DFT results

band alignment in G0W0 (on r²SCAN's bands) run on ordered Sc0.5Al0.5N [Pmc2_1], (110) facet finished: quasiparticle ionisation energy (IE) from G_0W_0 = 5.53 eV, electron affinity χ at the G_0W_0 level = 1.03 eV, CBM energy above the H⁺/H₂ redox level at pH 7 (G₀W₀) = 3.00 eV, hole driving force for water oxidation (G0W0, pH 7) = 0.27 eV, lower of the G0W0 driving forces for HER and OER on the most stable facet at pH 7 = 0.27 eV
DFT (r2SCAN) run on BaRhSn4 [Cmcm] finished: atomic volume = 26 Å³ per atom
DFT (r2SCAN) run on Sc2Zr5O13 [R3] finished: self-trapped electron level depth = 1.42 eV, self-trapping energy of the electron polaron = 0.52 eV, energy level below the CBM of an electron self-trapped on Zr = 1.42 eV
DFT (r2SCAN) run on β-potassium sulphate, (001) facet finished: VBM depth below vacuum = 5.4 eV
DFT (r2SCAN) run on HfNb2C2 [Immm], dilute S solute finished: heat of solution of sulfur on the carbon sublattice = -1.01 eV, E_sol(S_C) at the solubility limit = 2.23 eV, ΔV per S-for-C substitution = 8.8 Å³
DFT (r2SCAN) run on Pm3Si5 [Fdd2] finished: ΔHf = -0.7 eV per atom
r²SCAN+rVV10 run on Li9SrPd3 [C2/m], (010) facet finished: specific surface energy = 0.6 J/m2
DFT (r2SCAN) run on In8Mo12O47 [P1] finished: net magnetic moment μ = 0.0 Bohr magnetons per atom
DFT (r2SCAN) run on CuScW2O8 [C2/c] finished: crystallographic density Dx = 7.35 g/cm³, energy relative to competing phases = 1 meV/atom, atomization energy per atom = 6.31 eV per atom
DFT (PBEsol) run on LaPdAs [P6_3/mmc] finished: shear modulus = 43 GPa, E-modulus = 113 GPa
r²SCAN+rVV10 run on NiAs-type vanadium phosphide finished: shear modulus = 113 GPa, E-modulus = 261 GPa
r²SCAN+rVV10 run on potassium metatitanate (K2TiO3) [Cmcm], (110) facet finished: specific surface energy = 0.6 J/m2
DFT (r2SCAN) run on Ti3B4 [Immm], Os in dilute solid solution finished: solution energy of Os = -0.13 eV, enthalpy of solution of Os at saturation = 1.22 eV, Os impurity relaxation volume Ω_rel = -4.6 Å³
r²SCAN+U+rVV10 run on MnSn2I6 [P-31m] finished: bulk elastic modulus = 16 GPa
band alignment in G0W0 (on r²SCAN's bands) run on tetragonal lanthanum vanadate, (100) facet finished: quasiparticle ionisation energy (IE) from G_0W_0 = 8.62 eV, EA (G0W0, most stable surface) = 3.41 eV
r²SCAN+rVV10 run on Sb8Te9 [R-3m] finished: net magnetic moment μ = 0.0 Bohr magnetons per atom
DFT (r2SCAN) run on Nb3Rh [Pm-3n] finished: net magnetic moment μ = 0.0 Bohr magnetons per atom
DFT (r2SCAN) run on Sc2CdO [R-3m] finished: net magnetic moment μ = 0.0 Bohr magnetons per atom
r²SCAN+rVV10 run on YAsS [Pnma] finished: crystallographic density Dx = 5.27 g/cm³, energy relative to competing phases = -81 meV/atom, atomization energy per atom = 5.33 eV per atom, electronic DOS g(EF) = 0.01 per eV per atom
HSEsol run on Al32Sb16P15N [I-4] finished: theoretical Eg^SOC = 1.48 eV, crystallographic density Dx = 3.62 g/cm³, energy relative to competing phases = 64 meV/atom
DFT (r2SCAN) run on Ce2Ga3Sn3 [Pmmm] finished: maximum local moment m_max = 0.84 Bohr magnetons, saturation magnetic polarisation Js = 0.00 T, absolute DOS spin polarization at EF = 0.00 %, lowest energy among non-FM spin configurations, referenced to FM = -11 meV per magnetic atom
r²SCAN+rVV10 run on Ta3Al2N [P4_132], (100) facet finished: specific surface energy = 2.9 J/m2
DFT (r2SCAN) run on Hf2AlN MAX phase finished: crystallographic density Dx = 10.57 g/cm³, energy relative to competing phases = 34 meV/atom, atomization energy per atom = 6.45 eV per atom, electronic DOS g(EF) = 0.32 per eV per atom
r²SCAN+rVV10 run on Y2PS [I4_1/amd] finished: ΔHf = -2.2 eV per atom
DFT (r2SCAN) run on Y2Ir2Al [Immm] finished: atomic volume = 20 Å³ per atom
HSEsol run on BaW2O6(TeO3) [Pnma] finished: theoretical Eg^dir = 4.24 eV, theoretical Eg^SOC = 4.08 eV, crystallographic density Dx = 6.87 g/cm³, energy relative to competing phases = -13 meV/atom
r²SCAN+U run on Sm2V2O7 [Fd-3m] finished: crystallographic density Dx = 6.55 g/cm³, energy relative to competing phases = 81 meV/atom
DFT (r2SCAN) run on YNi3Sn2 [P6/mmm] finished: ΔHf = -0.3 eV per atom
DFT (r2SCAN) run on LuZn15Ge16P32 [I-4] finished: ΔHf = -0.3 eV per atom
hybrid DFT (HSE06) run on Li2HgSiO4 [Pmn21] finished: theoretical Eg^dir = 3.63 eV, theoretical Eg^SOC = 2.99 eV
HSEsol run on Ag16Cd7TcSi8O32 [P1] (remark: the magnetic order is undecided) finished: maximum local moment m_max = 1.81 Bohr magnetons, saturation magnetic polarisation Js = 0.04 T
r²SCAN+rVV10 run on BaCuSn3 [I4mm] finished: fully quasi-harmonic mean linear thermal expansivity at T = 300 K computed with r2SCAN = 18.0 ppm/K, percentage of the positive CTE contribution offset by negative-Grüneisen modes at 300 K (r2SCAN) = 0.00 %